Calculated properties

r2SCAN predicts that the interstitial-interstitial B–H complex in cubic Mo (Im-3m) (108-site supercell, 3.10 Å apart, sharing 1 host neighbour, B beside 6 Mo, H beside 4 Mo) (remark: not checked against measurements) has a pair binding energy (positive when binding is favorable) of -0.020 eV. rev-vdW-DF2//r2SCAN+rVV10 predicts that a neutral Mg atom on Al's site in clean AlSb(110) (1.61 nm² cell) (remark: r2SCAN+rVV10 missed its lab check) has a ΔE_seg(L6→L1, the top layer), negative for favourable segregation of -0.28 eV, a ΔE_seg from layer 6 to layer 2, negative when the atom prefers layer 2 of -0.13 eV, a total-energy difference E_3rd layer − E_6th layer of -0.01 eV and a layer-6-to-layer-4 segregation energy, negative values favour segregation of -0.01 eV. r2SCAN predicts that cubic InAs (F-43m) (under a constant hydrostatic tension of 2 GPa, in tension along [100], other stresses relaxed, stress and strain counted from the hydrostatic state) has a true stress at 30% tensile strain of 13.8 GPa, a true stress at 32.5% tensile strain of 14.0 GPa, a true stress at 35% tensile strain of 14.1 GPa, a true stress at 37.5% tensile strain of 13.9 GPa and a true stress at 40% tensile strain of 13.4 GPa. DD-RSH-CAM gives a Sb atom occupying a Ga lattice site (Sb_Ga) in cubic ordered Ga0.75Al0.25P (P-43m) (an ordered alloy) a zero-phonon line energy E_ZPL for capture of a hole by the defect with charge +1 of 1.23 eV, a Franck-Condon shift dFC for capture of a hole by a center of charge +1 of 0.22 eV, an average phonon energy for hole capture in charge state +1 of 39 meV, a lower-bound estimate of the Huang–Rhys parameter S for hole trapping in charge state +1 of 5.7, a classical NMP hole-capture barrier (initial charge state +1) of 1.14 eV and an emission maximum assuming radiative hole capture by a center of charge +1 of 1.00 eV. collision-limit rate theory on CCSD(T)//ωB97X-D3(BJ) gives the gas-phase abstraction MoO2Br2 + GeH3 → MoO2Br + GeH3Br (remark: not checked against measurements; no saddle was found, and the real rate may be far lower) a log10 rate constant (upper bound, cm3 molecule-1 s-1, 100 °C, high-P limit) of -9.6, a log10 rate constant (upper bound, cm3 molecule-1 s-1, 200 °C, high-P limit) of -9.5, a log10 rate constant (upper bound, cm3 molecule-1 s-1, 300 °C, high-P limit) of -9.5 and a log10 rate constant (upper bound, cm3 molecule-1 s-1, 400 °C, high-P limit) of -9.5. HSE06 predicts that an Au–Ge defect pair (Au_Si–Ge_Si) in Si (charge +1, spin 1, about Cs symmetry, nucleus: Si with 3 Si at 2.34 to 2.37 Å and 1 Au at 2.43 Å, 2.43 Å from the atom with the most spin, mean of 2 alike) (remark: the ground state is unsure) has a spin density integrated over the atom's Voronoi cell of 0.248 electrons, a s-orbital spin population in the atom's PAW sphere of 0.010 electrons, a PAW-sphere p spin population of the atom of 0.092 electrons and a d-projected spin magnetization within the atom's PAW sphere of 0.004 electrons. PBEsol ΔSCF on r2SCAN+rVV10 geometries gives a surface Hf atom (bonded to 6 O, and to F of the adsorbate; 1.1 Å below the adsorbate-free surface's top heavy atom) beside intact adsorbed MoF6 on hydroxylated monoclinic HfO2(001), with 7.6 bridging OH per nm² (coverage 0.95 per nm²) (remark: its lab check passed, but had no case like this; its calibration, in a metal, may not carry over; at best metastable, as a reacted form is lower; less sure for a transition metal in a compound) a Hf 4f7/2 BE (vs. E_vac of the adsorbate-free surface, one-point calibration to experiment) of 21.42 eV. PBE0-D3(BJ) on r2SCAN+rVV10 geometries predicts that the reaction Hf-O + H2 → Hf-H + H-O of one molecule with one Hf-O bond in HfAl2O5 in the amorphous state (at one 2.11 Å bond picked as typical, with the attacked Hf bonded to 7 O, and the leaving O to 2 Al and 1 Hf at angles of 100° and 101° to the bond) (remark: a learned potential made the glass; the attacked bond doesn't fully break) has a calculated E_LUMO − E_HOMO at Γ for the TS cell of 5.93 eV and a calculated cell bandgap at the Γ point after the reaction of 5.76 eV. LAK on r2SCAN geometries gives an O atom (bonded to 2 Ga and 1 Zn at 1.85 to 1.94 Å) in Ga-Zn-O in the amorphous phase (Ga:Zn at. ratio 5:1) (defect-free, quenched sample 5) (remark: such values missed their lab check; a learned potential made the glass) a C_Q(¹⁷O) of 6.34 MHz. RPBE//rev-vdW-DF2 predicts that the dissociation of adsorbed AlI3 into adsorbed AlI2 and adsorbed I on the Al-terminated (110) surface of Al3Ti precovered with 6.4 I per nm² (1.4 nm² cell) (remark: the layer has a lower arrangement that the search missed; the surface itself rearranges; the layer rearranges into a higher form than its reference, and a lower one may exist; only an estimate, as no saddle converged) has a transition-state energy referenced to the vapour-phase reactant of 3.64 eV and a change in transition-state energy from the clean surface, with both energies relative to the gas of 4.99 eV. ωB97M-V/SMD//B3LYP-D4 gives Mo–O bond cleavage in MoO2(OH)-OMoO2OH (a cluster model of MoO3) by HF together with H3O⁺ in aqueous solution (3 further explicit waters, etchant at 1 mol/L, its parts already together, a path on which the metal first binds the new group) (remark: this method missed its lab check; includes the metal's uptake of water; the metal may hold too few waters; forms with a further bridge, which can be much lower, were left out) a ΔG of the reactant complex vs. separated reactants (25 °C) of 15.3 kJ mol⁻¹, a ΔG‡(TS1) vs. separated reactants (Mo–F formation, 25 °C) of 15.8 kJ mol⁻¹, a free energy of intermediate 1 (bond not yet cleaved, new ligand other than water bound to the metal) at 25 °C with respect to the separated reactants of -22.9 kJ mol⁻¹, a Gibbs energy of the 2nd intermediate with respect to the infinitely separated reactants at 25 °C (bond retained, new group other than water coordinated to the metal) of -0.6 kJ mol⁻¹ and a Gibbs energy ΔG of the post-reactive complex relative to the reactants at infinite separation (25 °C) of -8.7 kJ mol⁻¹. r2SCAN+rVV10//rev-vdW-DF2 predicts that the reaction Ir(EtCp)(chd)(g) + 1/12 CH3OH(g) → Ir(s) + 13/6 chd(g) + 1/12 CO(g) (chd: 1,3-cyclohexadiene) (remark: this method missed its lab check, putting depositions too far uphill) has a ΔE_elec of reaction of 0.28 eV, a ΔG_rxn (200 °C, each gas at 1 bar) of -0.72 eV, a ΔG_rxn (300 °C, each gas at 1 bar) of -0.91 eV and a ΔG_rxn (400 °C, each gas at 1 bar) of -1.10 eV.